Simulation summary

According to r2SCAN, K4CePu3O12 (space group P-1) has an average electron effective mass of 20.00 m0.
At the r2SCAN level, Ga2Mg3Ba2 (space group C2/m, no. 12) shows a relative change in magnetic moment per unit volumetric strain, (dM/M)/(dV/V) of 0.38 and a bulk modulus of elasticity of 29.4 GPa.
According to r2SCAN, Rh4MoW (space group C2/m, no. 12) has a second-order elastic constant C44 of 182 GPa, a second-order elastic constant C55 of 117 GPa, a second-order elastic constant C66 of 198 GPa, a second-order elastic constant C15 of 49.9 GPa, a second-order elastic constant C25 of 6.3 GPa and a second-order elastic constant C35 of -65.6 GPa.
According to r2SCAN, Zn3Mg3Sc2 (space group Pm, no. 6) has an average volume of scandium atoms by Bader partitioning of 13.6 Å^3, an average volume of magnesium atoms by Bader partitioning of 8.8 Å^3 and an average volume of zinc atoms by Bader partitioning of 32.5 Å^3.
According to r2SCAN, Ca4Cu2Al3 (space group C2/m) has an optical absorption per unit volume of a small spherical particle in water between 400 and 700 nm of 28 μm²/μm³ and an optical absorption per unit volume of a small spherical particle in water between 700 and 1350 nm of 5.3 μm²/μm³.
According to r2SCAN+U, VZnO3 (space group P-1, no. 2) has a depth of the other spin channel's band edge below the valence band maximum of 1.44 eV and a spin splitting between the conduction band edges of 0.71 eV.
According to r2SCAN+rVV10, CsTlO (space group C2/m) has an energy above the convex hull of 0.0 meV per atom, a crystal binding energy relative to isolated atoms of 3.13 eV per atom, a density ρ of 7.13 g/cm³ and a ΔE_f with SOC of -1.110 eV per atom.
According to r2SCAN, TlLiSeO4 (space group P6_3, no. 173) has an energy separation between the two highest valence bands of 0.02 eV.
At the r2SCAN level, Au3Ta (space group P-6m2, no. 187) shows an optical absorption per unit volume of a small spherical particle in water between 400 and 700 nm of 18 μm²/μm³ and an optical absorption per unit volume of a small spherical particle in water between 700 and 1350 nm of 3.3 μm²/μm³.
At the r2SCAN level, V6BaK4O18 (space group R3c, no. 161) shows an enthalpy of formation of -2.6 eV per atom.
At the r2SCAN+rVV10 level, orthorhombic ZnCl2 shows a bulk/shear modulus ratio of 1.73, a longitudinal wave velocity of 3.00 km/s, a transverse acoustic velocity of 1.71 km/s, a Debye-averaged speed of sound of 1.90 km/s, a θ_D of 196 K and a κ_min of 0.43 W/(m K).
According to r2SCAN, W2Sc2C3 (space group C2/m, no. 12) has a mean atoms-in-molecules (AIM) charge on Sc of 1.68 e, a mean atoms-in-molecules (AIM) charge on W of 1.01 e and a mean atoms-in-molecules (AIM) charge on C of -1.79 e.
At the r2SCAN shifted to the HSE06 gap level, ScInTeO6 (space group P-31c) shows a direct-transition absorption onset at α = 1 × 10⁴ cm⁻¹ of 3.93 eV, a computed energy difference ΔE (absorption onset minus band gap) of 0.19 eV, a direct-transition absorption onset at α = 10 × 10⁴ cm⁻¹ of 5.22 eV, a direct absorption coefficient at 589 nm of 0.00 per μm and an ideal solar cell efficiency for a 0.5 μm thick absorber with direct absorption only of 0.1 %.
At the r2SCAN level, MgSO3 (space group P2_1/c, no. 14) shows a S–O nearest-neighbor distance of 1.54 Å and a Mg–O nearest-neighbor distance of 2.07 Å.
At the r2SCAN level, SnAg15Mg4 (space group P4/mmm, no. 123) shows a plasma energy ħω_p of 7.15 eV, an rms band velocity at the Fermi level of 11.0 ×10⁵ m/s, a ρ_0λ product of 11.1 ×10⁻¹⁶ Ω m², a lowest Drude plasma frequency of 6.76 eV, a maximum Drude plasma frequency of 7.33 eV and an electrical resistivity times electron mean free path (ρ·λ) for transport along the best axis of 10.5 ×10⁻¹⁶ Ω m².
At the r2SCAN level, MgCu4Sn (space group F-43m) shows an optical absorption per unit volume of a small spherical particle in water between 400 and 700 nm of 12 μm²/μm³ and an optical absorption per unit volume of a small spherical particle in water between 700 and 1350 nm of 1.7 μm²/μm³.